Calculated properties

Cs$_{3}$NpSe$_{4}$ in Cmmm, orthorhombic was studied in HSE, where its theoretical E$_{g}$ (direct) equals 0.97 eV. Within HSE, ScUS$_{3}$ in Cmcm, orthorhombic is found to have a theoretical E$_{g}$ (direct) of 0.17 eV.